Computed values

formula  space group  system  method  result
AlB2P3  P3m1  +1% uniaxial strain along [0001]  GLLB-SC  orientationally averaged effective hole mass (harmonic average) 0.379 m_0
InGaAlP3  P3m1  -  PBE0  calculated direct band gap 2.720 eV